When Zn2SnO4 (P4122) with 12.5% of the Zn sites occupied by Mo (3.1×10²¹ cm⁻³) (periodically repeated neutral dopants, site with 6 O neighbors, r2SCAN lattice constants of the pristine host, no SOC) is calculated with r2SCAN (remark: not checked against measurements; the valence band edge is ill-defined), the computed average energy of the spin-majority Mo d gap state, referenced to the valence-band maximum is 1.80 eV, the computed low-energy edge of the majority-spin molybdenum d level in the forbidden gap, referenced to the valence band top is 1.43 eV, the computed maximum energy of the majority-spin Mo d-derived gap states above the VBM is 2.01 eV, the filling of the majority-spin Mo d level in the gap is 100 % and the localization on Mo of the majority-spin Mo d level in the gap is 78 %.